Simulation summary

Compound, Symmetry, System, Theory, Result
CaCo2Si3(201) surface, Cmcm, no spin, r2SCAN, E_vac − EF 3.98 eV
Ba3Pt2Zn2As4, P-3m1, -, r2SCAN, ρ 7.38 g/cc; energy above the lowest-energy combination of other phases 34 meV per atom; cohesive energy 3.88 eV per atom; density of states at the Fermi level 0.46 per eV per atom
Zn2SnGeP4, I-4, -, r2SCAN, net magnetic moment μ 0.00 μ_B/atom
Ag3AsSe3, R3c, -, evGW0, calculated band gap Eg 1.51 eV